First-principles data

According to phonons alone in r²SCAN, at 300 K, TiNbB₄ (space group No. 191) has a mean free path of electrons at 300 K in r2SCAN of 16.0 nm. According to r²SCAN+rVV10, AgHgCdInS₄ (space group No. 82) has a bulk modulus of 63 GPa. According to DFT (PBEsol), the (111) surface of TiMnCo₄Zn₂ (space group No. 123) has a work function of 4.4 eV. At the r²SCAN+D4 level, AgGeTe₃ (space group No. 160) shows a volume of 26 Å³/atom.